PBEsol run on hexagonal Ti2RhPtSi2 in P-6m2 finished: volume per atom = 14 Å3/atom
AM05 run on tetragonal CsNaOsO4 in I-4, (100)-plane biaxial strain: -1.5% finished: volume per atom = 24 Å3/atom
PBEsol run on trigonal Cs2AgIrCl6 in P-3m1 finished: volume per atom = 29 Å3/atom
PBEsol run on triclinic PbCd5Te3S3 in P1 finished: volume per atom = 30 Å3/atom
r2SCAN+rVV10 run on rhombohedral Al2PSb in R3m, (10-10)-plane biaxial strain: -4.5% finished: volume per atom = 23 Å3/atom
r2SCAN run on orthorhombic Pb3SeTe2 in Immm finished: volume per atom = 33 Å3/atom
PBEsol run on PtCo3 in Pm-3m finished: volume per atom = 12 Å3/atom
r2SCAN run on Ca2Os2Ge2C in C2/m finished: volume per atom = 18 Å3/atom